| Compound | Space group | Functional | Result |
|---|---|---|---|
| In2Ga2NSb3 | R3m | PBE | mass density 5.426 g/cc; average nearest-neighbor distance 2.520 Å; unit cell dimension a 4.304 Å; unit-cell edge length c 42.83 Å; mean N-site bond distance (CN = 4) 2.372 Å |
| CuSnO2 | P4mm | rev-vdW-DF2 | mass density 5.558 g/cc; average nearest-neighbor distance 2.025 Å; unit cell dimension a 3.828 Å; unit-cell edge length c 4.370 Å; mean Cu-site bond distance (CN = 4) 1.947 Å |